DFT results

[r²SCAN] Ti2NiPtGa2 (P-6m2, #187): Fermi-level density of states = 0.48 per eV per atom
[r²SCAN] Fe2CoPt (P4/mmm): Fermi-level density of states = 0.46 per eV per atom
[r²SCAN] Mg2Pt3Zn (P-3m1, #164): Fermi-level density of states = 0.50 per eV per atom
[r²SCAN] BaMg11Ag (C2/m): Fermi-level density of states = 0.45 per eV per atom
[r²SCAN] ZnIn8Bi2 (Immm, #71): Fermi-level density of states = 0.44 per eV per atom
[r²SCAN] Mg2Pd5Pt (Pbam, #55): Fermi-level density of states = 0.88 per eV per atom
[r²SCAN] CaRh2Sn (Fm-3m, #225): Fermi-level density of states = 0.30 per eV per atom
[r²SCAN+U] BaLaFe2O6 (P4/mmm, #123): Fermi-level density of states = 0.10 per eV per atom
[r²SCAN] Ru3Al2Ge (Cmmm): Fermi-level density of states = 0.60 per eV per atom
[r²SCAN] Sc5NbC4 (C2/m, #12): Fermi-level density of states = 0.32 per eV per atom
[r²SCAN] ScPtCu (Cmcm, #63): Fermi-level density of states = 0.43 per eV per atom
[r²SCAN+rVV10] MgAu4Bi5 (C2/m): Fermi-level density of states = 0.31 per eV per atom
[r²SCAN] Sc2H (Pna21, #33): Fermi-level density of states = 0.61 per eV per atom
[r²SCAN] La2PdCu3P4 (P-4m2): Fermi-level density of states = 0.30 per eV per atom
[r²SCAN] Y5Sc2 (C2/c, #15): Fermi-level density of states = 0.89 per eV per atom
[r²SCAN] Zr4Rh7Si6 (Im-3m, #229): Fermi-level density of states = 0.32 per eV per atom
[r²SCAN] Ba2PtAu6Bi (C2/m): Fermi-level density of states = 0.33 per eV per atom
[r²SCAN] AgAu2Zn8 (Immm, #71): Fermi-level density of states = 0.22 per eV per atom
[r²SCAN] PrAuIn (P-62m, #189): Fermi-level density of states = 0.48 per eV per atom
[r²SCAN] Ca2RuOsO6 (P21/m): Fermi-level density of states = 0.11 per eV per atom
[r²SCAN+rVV10] ScTe5 (Cmcm, #63): Fermi-level density of states = 0.26 per eV per atom
[r²SCAN] Y2Ni4SnGe3 (P-4m2, #115): Fermi-level density of states = 0.55 per eV per atom
[r²SCAN] TbAuIn (P-62m): Fermi-level density of states = 0.34 per eV per atom
[r²SCAN+rVV10] La4RhSe2S (P2/m, #10): Fermi-level density of states = 0.69 per eV per atom
[r²SCAN] V6WCo (Pm-3, #200): Fermi-level density of states = 1.11 per eV per atom
[r²SCAN] Y4Mg3Co (P4/mmm, #123): Fermi-level density of states = 0.70 per eV per atom
[r²SCAN+rVV10] CaLaRh (R-3m, #166): Fermi-level density of states = 0.34 per eV per atom
[r²SCAN] CoGa2Al6 (Immm, #71): Fermi-level density of states = 0.20 per eV per atom
[r²SCAN] Nb6MnGa (Pm-3, #200): Fermi-level density of states = 0.62 per eV per atom
[r²SCAN] Sr2RhAg2 (C2/m, #12): Fermi-level density of states = 0.41 per eV per atom
[r²SCAN] PdPt9Zn2 (P4/mmm, #123): Fermi-level density of states = 0.80 per eV per atom
[r²SCAN] TiNb3Mo4 (Pmmm, #47): Fermi-level density of states = 0.88 per eV per atom